Calculated properties

Task: estimate the transition-state theory on HSE06-D3(BJ)//r²SCAN+rVV10 result for the reaction C4H9S* → C4H8 + S* + H* at a full inhibitor layer of butanethiol (bound by BuSH + OH* → C4H9S* + H2O; 5.2 per nm²) on amorphous InGaZnO4 surface with an OH density of 6.9 nm⁻² (supercell area of 1.16 nm²) (remark: r2SCAN+rVV10 missed its lab check on layers' densities and losses; one patch of a glass that a learned potential made; other bonds change too; the slab has a lower form; with estimated vibrations).
Answer: log10 of the forward rate constant in s⁻¹ at 250 °C -7.1

Q: What does transition-state theory on ωB97M-V//r²SCAN+rVV10 give for the reaction C4H9S* → C4H8 + S* + H* at a full inhibitor layer of butanethiol (bound by BuSH + OH* → C4H9S* + H2O; 3.0 per nm²) on hydroxylated monoclinic ZrO2(-111), with 4.5 bridging OH per nm² (1.33 nm² cell) (remark: r2SCAN+rVV10 missed its lab check on layers' densities and losses; with estimated vibrations)?
A: The log10 of the forward rate constant in s⁻¹ at 250 °C is -10.0.

Q: What does transition-state theory on HSE06-D3(BJ)//r²SCAN+rVV10 give for the reaction C2H5O* → C2H4 + OH* at a full inhibitor layer of ethanol (bound by EtOH + OH* → C2H5O* + H2O; 3.4 per nm²) on amorphous SiO2 surface with an OH density of 4.1 nm⁻² (supercell area of 1.45 nm²) (remark: r2SCAN+rVV10 missed its lab check on layers' densities and losses; one patch of a glass that a learned potential made; the slab has a lower form; with estimated vibrations)?
A: The log10 of the forward rate constant in s⁻¹ at 250 °C is -12.1.

Q: What does transition-state theory on HSE06-D3(BJ)//r²SCAN+rVV10 give for the reaction C3H7O* → C3H6 + O* + H* at a full inhibitor layer of isopropanol (bound by iPrOH + OH* → C3H7O* + H2O; 5.0 per nm²) on amorphous HfO2 surface with an OH density of 6.7 nm⁻² (supercell area of 1.19 nm²) (remark: r2SCAN+rVV10 missed its lab check on layers' densities and losses; a lower path may exist; one patch of a glass that a learned potential made; with estimated vibrations)?
A: The log10 of the forward rate constant in s⁻¹ at 250 °C is -6.4.